Calculations on MoCl5* on Si-precovered Mo(321), 5.4 Si nm⁻² (surface cell area 1.11 nm²) with optB88-vdW//rev-vdW-DF2 (remark: the same calculation in rev-vdW-DF2 missed its lab check on clean surfaces; an adsorbed state may be short-lived; it may split as it lands; the clean surface was searched harder than the layer) yield a change in adsorption energy from the clean surface (positive if weaker) of 2.73 eV.